Calculated properties

r²SCAN run on Rb2MnBr4 (I4/mmm), Cs substituting for Rb, 1 in 8 finished: substitution energy = -0.1 eV
PET-OMat-S+D3(BJ) (machine-learned potential) run on rhombohedral As1 Ga3 In4 P6 (R3m, No. 160), Ge_P (site 1 of 6), 1 in 18 finished: substitution energy = 1.0 eV
HSE run on monoclinic Ge5 Sn1 (P2₁/m, No. 11), Ga_Sn, 1 in 8 (remark: doubtful: it includes the strain energy of another functional's geometry) finished: substitution energy = 0.0 eV
r²SCAN run on SrSi2-type BaSi₂, Na_Si, 1 in 16 (remark: doubtful) finished: substitution energy = 1.0 eV
GGA-PBEsol run on monoclinic Ca2 Pt1 Sr1 Y1 (P2/m, No. 10), Ba_Sr, 1 in 6 finished: substitution energy = 0.0 eV
SOGGA11 run on monoclinic Al8 Mo3 (C2/m, No. 12), Ga_Al (site 4 of 4), 1 in 24 (remark: doubtful: it includes the strain energy of another functional's geometry) finished: substitution energy = 0.3 eV
MS-PBEl run on hexagonal Al3 C3 Y1 (P6₃/mmc, No. 194), In_Al (3-fold site), 1 in 18 (remark: doubtful: it includes the strain energy of another functional's geometry) finished: substitution energy = 2.7 eV
N12 run on monoclinic ordered PbS₀.₇₅Se₀.₁₂₅Te₀.₁₂₅ (P2/m, No. 10), Li_Pb (site 3 of 4), 1 in 16 (remark: doubtful: it includes the strain energy of another functional's geometry) finished: substitution energy = -0.3 eV
r2SCAN+rVV10 run on orthorhombic ordered HgS₀.₂₅Se₀.₇₅ (Pmn2₁, No. 31), Te_Se (site 2 of 2), 1 in 12 (remark: doubtful: it includes the strain energy of another functional's geometry) finished: substitution energy = 0.2 eV
HSE run on hexagonal In1 S2 Sc1 (P6₃/mmc, No. 194), Te_S, 1 in 16 (remark: doubtful: the cells may differ in a second way, such as a distortion that only some of them made, so their differences needn't come from the stated change) finished: substitution energy = 1.0 eV
r2SCAN+D3(BJ)-ATM run on alpha-PbO2-type GeO2 (Pbcn), P substituting for O, 1 in 16 finished: substitution energy = 7.4 eV
HSE run on PbCdSn2Se4 (P2/m), Br substituting for Se (next to 1 Cd, 2 Pb and 3 Sn), 1 in 16 (remark: doubtful: it includes the strain energy of another functional's geometry) finished: substitution energy = 0.1 eV
r²SCAN run on trigonal Mg1 Pt1 Sc1 (P31m, No. 157), In_Mg, 1 in 9 finished: substitution energy = -0.2 eV
HSE run on rhombohedral Bi1 In1 Te2 (R3m, No. 160), Tl_In, 1 in 7 finished: substitution energy = -0.3 eV
r²SCAN run on monoclinic Ge1 Na2 Se3 (P2₁/c, No. 14), P_Se (site 2 of 3), 1 in 12 finished: substitution energy = 2.3 eV
HSE06+D3(BJ) run on trigonal Hf2 S4 Se2 Ta1 (P-3m1, No. 164), P_S (site 2 of 2), 1 in 16 (remark: doubtful: it includes the strain energy of another functional's geometry) finished: substitution energy = 2.7 eV
MACE-MPA-0 (machine-learned potential) run on cubic Co4 Fe1 Ti1 (F-43m, No. 216), Ni_Co, 1 in 16 finished: substitution energy = 0.0 eV
MACE-MPA-0+D3(BJ) (machine-learned potential) run on trigonal ordered In₀.₇₅Ga₀.₂₅N (P3m1, No. 156), O_N (site 2 of 4), 1 in 16 finished: substitution energy = -2.6 eV
HSE run on Th2S2SeH2, Te substituting for Se in a sheet, 1 in 4 (remark: doubtful: it includes the strain energy of another functional's geometry) finished: substitution energy = 1.0 eV
GGA-PBEsol run on monoclinic C8 Mo1 Nb2 Ta5 (C2/m, No. 12), W_Nb, 1 in 4 finished: substitution energy = 1.6 eV
GGA-PBEsol run on trigonal Si2 Ta1 (P3₂12, No. 153), Cu_Ta, 1 in 9 finished: substitution energy = 3.2 eV
DFT-LDA run on triclinic Cl1 Hg1 I2 (P1, No. 1), Se_I (site 3 of 4), 1 in 16 (remark: doubtful: it includes the strain energy of another functional's geometry) finished: substitution energy = 1.3 eV
GGA-PBEsol run on monoclinic ordered Sn₀.₃₇₅Ge₀.₆₂₅ (Cm, No. 8), Al_Sn (site 3 of 3), 1 in 12 finished: substitution energy = 0.1 eV
PET-OMat-S (machine-learned potential) run on tetragonal In1 Rh4 Se8 (I-4m2, No. 119), Cl_Se (4-fold site), 1 in 16 finished: substitution energy = -0.5 eV
r2SCAN+rVV10 run on ScPt2Si2 (P4/nmm), Sn substituting for Si (4-fold site), 1 in 16 finished: substitution energy = 1.1 eV
DFT-LDA run on trigonal Mg3 Nb6 O11 (P-3m1, No. 164), Li_Nb, 1 in 12 (remark: doubtful: it includes the strain energy of another functional's geometry) finished: substitution energy = 1.1 eV
PET-OMat-S (machine-learned potential) run on rock-salt HfC, Sn_Hf, 1 in 16 finished: substitution energy = 5.8 eV
r²SCAN run on Ti2InAl (P4/mmm), Nb substituting for Ti, 1 in 16 finished: substitution energy = 0.2 eV
SevenNet-0 (machine-learned potential) run on cubic Al2 Pd1 (Fm-3m, No. 225), Sc_Al, 1 in 16 finished: substitution energy = -0.1 eV
r²SCAN run on trigonal Ba5 O14 V5 (P-3m1, No. 164), Mo_V (site 2 of 3), 1 in 5 finished: substitution energy = 2.6 eV
MACE-MPA-0 (machine-learned potential) run on orthorhombic B1 O2 Se1 Y1 (Cmc2₁, No. 36), Cl_O (next to 2 B), 1 in 12 finished: substitution energy = 4.7 eV
HSE run on trigonal Br3 In1 K1 (P-3, No. 147), Tl_In (site 2 of 2), 1 in 8 finished: substitution energy = 0.9 eV